LAK on r2SCAN geometries gives a Ga atom (bonded to 4 O at 1.81 to 1.88 Å) (the 3rd highest in coupling of 4 such) in amorphous Ga-Zn oxide (Ga:Zn = 5:1) (defect-free, quenched sample 6) (remark: such values missed their lab check; a learned potential made the glass) a quadrupole coupling C_Q of ⁷¹Ga of 13.3 MHz.